Computed values

formula & space group & system & functional & second-order elastic constant C33 [GPa] & second-order elastic constant C44 [GPa] & polycrystalline Poisson's ratio ν (Hill average) & polycrystalline P-wave velocity [km s⁻¹] & transverse elastic wave velocity in the polycrystal [km s⁻¹] & θ_D from the mean sound velocity [K] \\
\hline
YFeIrSi2 & I-4m2 & - & PBEsol & 280.7 & 103.5 & 0.256 & 6.006 & 3.438 & 457.1 \\
LaIr3Ni2 & P6/mmm & - & N12 & 346.9 & 98.05 & 0.314 & 4.750 & 2.475 & 327.5 \\
Rb2CaMgSb2 & P-4m2 & fixed Rb2CaMgBi2 cell & HSE06 & 20.96 & 8.50 & 0.215 & 2.994 & 1.803 & 174.3 \\
ordered AlP0.8As0.2 & R-3m & - & r2SCAN & 178.2 & 63.46 & 0.255 & 7.449 & 4.273 & 555.1 \\